{"formula": "ThZrCo2Ge4", "sg": "Immm", "xc": "r²SCAN, from the Fermi surface", "mean plasma frequency [eV]": 2.71}